{"compound": "K2TeCl4", "space_group": "I4/mmm", "method": "HSE06", "calculated energy band gap [eV]": 2.99}
{"compound": "Bi2AgY", "space_group": "#129", "method": "r2SCAN+rVV10", "calculated energy band gap [eV]": 0.00}